r2SCAN+rVV10 predicts that OsO2F [C2/c, #15] has a density of 7.91 g/cm³, an E_coh of 5.07 eV per atom and a density of states at the Fermi level of 0.411 per eV per atom.
r2SCAN gives TiMg2O4 [Pnma, #62] a density of 3.41 g/cm³, a formation energy ΔEcp relative to the most competing phases of 68 meV atom⁻¹ and an E_coh of 5.88 eV per atom. In the lab, TiMg2O4 (Fd-3m) shows a density of 3.52 g/cm³ (293 K).
r2SCAN+U+V (U and V by linear response) predicts that FeCdS2 [P-4m2, #115] (element: Fe) has a maximum atomic moment m_max within r²SCAN+U+V of 3.54 Bohr magnetons.
HSEsol predicts that MgBaTe2 [P2/m, #10] has a formation energy from the elements of -1.43 eV per atom.
r2SCAN predicts that Mn3Ti5N [P4/mmm, #123] (remark: the magnetic order is undecided) has a maximum on-site magnetic moment of 2.80 Bohr magnetons, a magnetization of 0.00 T, an abs(P(EF)) of 0.0 % and an energetic preference for ferromagnetism over the lowest-lying alternative ordering of -1.5 meV per magnetic atom.
r2SCAN predicts that CsAs2F7 [C2/m, #12] has a V/N of 18.4 A^3/atom.
r2SCAN+rVV10 gives BaFrCl3 [I4/mcm, #140] a calculated bandgap energy of 5.36 eV.
r2SCAN gives WNaSbO6 [P1, #1] a net spin moment of 0.00 μB/atom.
r2SCAN gives elpasolite LaNaCs2F6 a net spin moment of 0.00 μB/atom.
r2SCAN predicts that Cr4FeLiSe8 [F-43m, #216] has a V/N of 20.8 A^3/atom.
PBE gives GdPt2Si [Pnma] a formation energy from the elements of -1.13 eV per atom.
r2SCAN+U fit to orders gives Rb2MgCrF6 [P4/mmm] (transition: Néel) a mean-field T_N from exchange constants fitted to magnetic orderings of 38 K, a Weiss temperature θ from a fit to spin-configuration energies of -36 K, a magnon bandwidth from energy mapping of 5 meV and a magnon velocity from energy mapping of 1.0 km s⁻¹.
r2SCAN gives MgEuF4 [Cmcm, #63] a V/N of 13.4 A^3/atom.
r2SCAN predicts that Gd4Mg2Ni2Ag [Cmmm] has a formation energy from the elements of -0.22 eV per atom.
r2SCAN gives Rb2SF6 [C2/m, #12] a density of 3.10 g/cm³, a formation energy ΔEcp relative to the most competing phases of 23 meV atom⁻¹ and an E_coh of 3.36 eV per atom.
r2SCAN+rVV10 gives cubic K2TeCl6 a density of 2.75 g/cm³, a formation energy ΔEcp relative to the most competing phases of 15 meV atom⁻¹ and an E_coh of 2.87 eV per atom. In the lab, K2TeCl6 (phase not stated) shows a density of 2.645 g/cm³.
r2SCAN predicts that La2BrCl2 [C2/m, #12] has a V/N of 34.0 A^3/atom.
derived from the RPA on formation and cohesion (on PBEsol's orbitals) predicts that Ca2PN3 [Cmce, #64] has a ΔEf per N atom (RPA) of -2.32 eV.
r2SCAN predicts that Zr2EuSrO6 [Pmn2_1, #31] has a density of 6.23 g/cm³, a formation energy ΔEcp relative to the most competing phases of 1 meV atom⁻¹ and an E_coh of 6.82 eV per atom.
r2SCANh predicts that GaAgGeSe4 [I-4, #82] has a calculated bandgap energy of 2.30 eV. Experiment gives GaAgGeSe4 (tetragonal) a band gap of 2.27 eV.
r2SCAN gives CoLiSb [F-43m, #216] (spin-unpolarized) a V/N of 16.6 A^3/atom.
r2SCAN predicts that Bi2Ca [I4_1/amd, #141] has a calculated bandgap energy of 0.00 eV. In the lab, Bi2Ca (Cmcm) shows a band gap of 0 eV (a metal, no gap).
HSEsol gives SrHgO2 [R-3m] a calculated min. direct gap of 4.12 eV, a density of 6.77 g/cm³ and a formation energy ΔEcp relative to the most competing phases of -168 meV atom⁻¹.
r2SCAN predicts that WC [P63/mmc] (no spin) has a density of 15.72 g/cm³, an E_coh of 7.91 eV per atom and a density of states at the Fermi level of 0.21 per eV per atom. Experiment gives WC (P-6m2) a density of 15630 kg/m³, or 15.63 g/cm³ (298 K) and a cohesive energy of 376 kcal/mol.